Simulation summary

We ran PET-OMat-S (machine-learned potential) on platinum diarsenide (PtAs2) [C2/c] and found that its minimum optical phonon frequency ω_min at the Γ point (imaginary modes negative) is 64.73 cm-1.
When PtHgO2 (platinum mercury oxide) [P21/c] (+2% [010] uniaxial strain, lateral dimensions fixed) is calculated with DFT (PBEsol), the strain-induced change in total energy is 1.917 meV per atom and the tension-positive uniaxial stress is 2.436 GPa.